DFT results

| Compound | Case | Method | Remark | Shortest bond length Si-Ge [Å] | Longest bond length Si-Ge [Å] | Bond length Si-B (to the adsorbate) [Å] |
|---|---|---|---|---|---|---|
| H-terminated Si0.5Ge0.5(100)-(2×1) (one H per dimer atom) | surface Si atom (bonded to 3 Ge, and to B of the adsorbate; level with the adsorbate-free surface's top heavy atom) beside the adsorbed product of the step Si-H* + BCl3 → Si-BCl2* + HCl, coverage = 0.82/nm2 | r2SCAN+rVV10 | one random arrangement of the alloy; the product may have lower forms | 2.39 | 2.45 | 2.00 |